formula & system & theory & result \\
\hline
the gas-phase reaction Al(OH)2 → Al(OH) + OH & - & PBE0-D3(BJ) & Al-O distance to the leaving ligand in the reactant 1.698 Å; total Wiberg-Mayer bond order to the leaving ligand 0.86; relaxed force constant of the bond that breaks 381 N/m; Bader charge on the leaving ligand in the reactant -0.85 e; electronic dissociation energy to unrelaxed fragments 347 kJ/mol \\
gas-phase reaction AlEt3(thf) → AlEt3 + THF & thf: tetrahydrofuran & PBE0-D3(BJ) & Al-O distance to the leaving ligand in the reactant 1.980 Å; total Wiberg-Mayer bond order to the leaving ligand 0.36; relaxed force constant of the bond that breaks 98 N/m; Bader charge on the leaving ligand in the reactant 0.00 e; electronic dissociation energy to unrelaxed fragments 126 kJ/mol \\
gas-phase reaction Al(hfac)3 → Al(hfac)2 + hfac & hfac: hexafluoroacetylacetonato & PBE0-D3(BJ) & Al-O distance to the leaving ligand in the reactant 1.881 Å; total Wiberg-Mayer bond order to the leaving ligand 0.83; Bader charge on the leaving ligand in the reactant -0.87 e; electronic dissociation energy to unrelaxed fragments 634 kJ/mol \\
gas-phase reaction AlMe2Cl(OH2) → AlMe2Cl + H2O & - & PBE0-D3(BJ) & Al-O distance to the leaving ligand in the reactant 2.018 Å; total Wiberg-Mayer bond order to the leaving ligand 0.32; relaxed force constant of the bond that breaks 85 N/m; Bader charge on the leaving ligand in the reactant -0.01 e; electronic dissociation energy to unrelaxed fragments 105 kJ/mol \\
gas-phase reaction AlCl2(dmae) → AlCl2 + dmae & dmae: 2-dimethylaminoethoxo & PBE0-D3(BJ) & Al-O distance to the leaving ligand in the reactant 1.726 Å; Al-N distance to the leaving ligand in the reactant 2.017 Å; total Wiberg-Mayer bond order to the leaving ligand 1.04; Bader charge on the leaving ligand in the reactant -0.81 e; electronic dissociation energy to unrelaxed fragments 619 kJ/mol \\
gas-phase reaction AlCl(OH)2 → AlCl(OH) + OH & - & PBE0-D3(BJ) & Al-O distance to the leaving ligand in the reactant 1.683 Å; total Wiberg-Mayer bond order to the leaving ligand 0.80; relaxed force constant of the bond that breaks 421 N/m; Bader charge on the leaving ligand in the reactant -0.84 e; electronic dissociation energy to unrelaxed fragments 521 kJ/mol \\
gas-phase reaction AlCl2(OSiH3) → AlCl2 + OSiH3 & - & PBE0-D3(BJ) & Al-O distance to the leaving ligand in the reactant 1.659 Å; total Wiberg-Mayer bond order to the leaving ligand 0.78; relaxed force constant of the bond that breaks 460 N/m; Bader charge on the leaving ligand in the reactant -0.84 e; electronic dissociation energy to unrelaxed fragments 540 kJ/mol \\
the gas-phase reaction AlF(OH)2 → AlF(OH) + OH & - & PBE0-D3(BJ) & Al-O distance to the leaving ligand in the reactant 1.682 Å; total Wiberg-Mayer bond order to the leaving ligand 0.81; relaxed force constant of the bond that breaks 424 N/m; Bader charge on the leaving ligand in the reactant -0.84 e; electronic dissociation energy to unrelaxed fragments 523 kJ/mol \\
gas-phase reaction Al(OEt)3 → Al(OEt)2 + OEt & - & PBE0-D3(BJ) & Al-O distance to the leaving ligand in the reactant 1.682 Å; total Wiberg-Mayer bond order to the leaving ligand 0.79; relaxed force constant of the bond that breaks 405 N/m; Bader charge on the leaving ligand in the reactant -0.84 e; electronic dissociation energy to unrelaxed fragments 471 kJ/mol \\
gas-phase reaction Al(NMe2)(OiPr)2 → Al(NMe2)(OiPr) + OiPr & - & PBE0-D3(BJ) & Al-O distance to the leaving ligand in the reactant 1.686 Å; total Wiberg-Mayer bond order to the leaving ligand 0.80; relaxed force constant of the bond that breaks 402 N/m; Bader charge on the leaving ligand in the reactant -0.84 e; electronic dissociation energy to unrelaxed fragments 479 kJ/mol \\
gas-phase reaction AlCl3(thf) → AlCl3 + THF & thf: tetrahydrofuran & PBE0-D3(BJ) & Al-O distance to the leaving ligand in the reactant 1.886 Å; total Wiberg-Mayer bond order to the leaving ligand 0.38; relaxed force constant of the bond that breaks 159 N/m; Bader charge on the leaving ligand in the reactant 0.01 e; electronic dissociation energy to unrelaxed fragments 198 kJ/mol \\
gas-phase reaction AlH3(thf) → AlH3 + THF & thf: tetrahydrofuran & PBE0-D3(BJ) & Al-O distance to the leaving ligand in the reactant 1.966 Å; total Wiberg-Mayer bond order to the leaving ligand 0.36; relaxed force constant of the bond that breaks 110 N/m; Bader charge on the leaving ligand in the reactant -0.01 e; electronic dissociation energy to unrelaxed fragments 131 kJ/mol \\